At the r²SCAN level, Pt_Ir in CaIrO4 [No. 14] (1 in 4) shows a substitution energy of 1.53 eV.
At the MACE-MPA-0 (machine-learned potential) level, Zn substituting for Al in NiCuAl2 [Fm-3m] (1 in 16) shows a substitution energy of 0.38 eV.
According to GGA-PBEsol, the (11-20) surface of HgBiAs [No. 156] (4.1 Å film) has an ionization energy of 4.28 eV.
According to HSE, the (110) surface of SrScAgSSe2 [Cmcm] (11.5 Å film) has an ionization energy of 5.38 eV.
At the HISS level, neutral Rh_Ni in TaRh2Ni [No. 123] (32-atom cell) shows a density of states within about 0.4 eV of the Fermi level of 0.475 states/eV per atom.
At the HSE level, the (111) surface of Y2FeGa6 [No. 225] (9.9 Å film) shows a density of states within about 0.2 eV of the Fermi level of 0.340 states/eV per atom and a largest spin moment on one atom of 2.827 μB.
At the SevenNet-l3i5 (machine-learned potential) level, In_Ta in M'-YTaO4 (1 in 4) shows a substitution energy of 8.90 eV.
At the r²SCAN+SOC level, a neutral Zr vacancy in Tl2ZrSe3 [P21/m] (24-atom cell, from the pure elements) (remark: doubtful: it includes the strain energy of another functional's geometry) shows a formation energy of 6.85 eV.
According to r²SCAN, Hf4Nb3WC6 [P1] has a formation energy of -0.86 eV/atom.
At the HSE level, La2AgSi3 [P-6m2] shows a calculated band gap of 0.00 eV.
According to r²SCAN, Pd_Al in D0c Pt3Al (25% Pd) has a lattice constant a of 5.510 Å, a lattice constant c of 7.823 Å, a mean distance from the doped site to its 12 nearest neighbours of 2.780 Å and a change in volume per atom of 0.638 %.
At the GGA-PBEsol level, neutral V_Ga in Y3Fe4Ga4 [No. 121] (33-atom cell) shows a density of states within about 0.4 eV of the Fermi level of 1.002 states/eV per atom, a spin polarisation near the Fermi level of -24.59 %, a net spin moment of the cell of 12.82 μB and a largest spin moment on one atom of 1.934 μB.
At the HSE level, neutral In_Nb (site 2 of 4) in Nb15In [No. 221] (32-atom cell) shows a density of states within about 0.4 eV of the Fermi level of 0.821 states/eV per atom.
At the r²SCAN+rVV10 level, neutral P_i in AlPS4 [No. 12] (48-atom cell) shows a net spin moment of the cell of 1 μB.
At the evGW@r²SCAN level, MgCuVO4 [No. 63] shows a calculated widest gap near the Fermi level of 3.852 eV and a calculated gap between filled and empty levels of 3.852 eV.
According to LDA, the (010) surface of Sc2NiAs [No. 38] (7.3 Å film) has a work function of 3.82 eV.
At the r²SCAN level, Ag2In4AsPTe4 [No. 21] shows a density of 5.665 g/cm³, a mean distance to the nearest neighbour of 2.691 Å, a lattice constant a of 6.248 Å, a lattice constant b of 19.39 Å, a lattice constant c of 6.248 Å and a mean distance from As to its 4 nearest neighbours of 2.671 Å.
According to PET-OMat-S (machine-learned potential), FePd3Cu [No. 63] has a shear modulus (Hill average) of 59.56 GPa, a Young's modulus (Hill average) of 158.1 GPa, a Poisson's ratio (Hill average) of 0.327, a longitudinal speed of sound in a polycrystal of 4.744 km/s, a transverse speed of sound in a polycrystal of 2.403 km/s and an elastic Debye temperature of 331.8 K.
According to GGA-PBEsol, SrAl4Ga2 [No. 25] has a density of states within about 0.4 eV of the Fermi level of 0.306 states/eV per atom.
According to BLYP, La6Ag5Al [No. 65] (remark: doubtful: it includes the strain energy of another functional's geometry) has a formation energy of -0.32 eV/atom.
At the PET-OMAD-S (machine-learned potential) level, the (100) surface of RuIr4 [I4/m] (12.1 Å film) shows a surface energy of 3.47 J/m2.
According to MACE-MPA-0 (machine-learned potential), neutral Ga_Mg in Mg3Y3PdCuGa [No. 143] (27-atom cell, from the pure elements) has a formation energy of -0.70 eV.
According to SevenNet-0 (machine-learned potential), the (010) surface of YTaN2O [Pmc21] (12.2 Å film) has a surface energy of 0.68 J/m2.
According to LDA, AgCu2I4 [No. 82] has a density of states within about 0.4 eV of the Fermi level of 0.763 states/eV per atom.